a-InGaZnO4 cooled at a rate of 3 × 10¹² K/s, O atom (neighbours Ga at 1.81 Å (which has 4 O), Ga at 1.82 Å (4 O), Zn at 2.01 Å (5 O)), quenched sample no. 6, free of defects, convolved with a 1 eV broadening function, energies calibrated on the observed peak of ZnO by LAK with a full core hole on r2SCAN geometries (remark: such values missed their lab check; a learned potential made the glass) -> O K-edge absorption threshold (taken at a cross-section of 0.25 Mb) 532.52 eV, centroid energy of the O K-edge absorption spectrum between 528 and 548 eV 538.95 eV, E_peak (O K-edge XAS, peak 1 of 2) 535.4 eV, E_peak (O K-edge XAS, 2nd of 2 peaks) 543.5 eV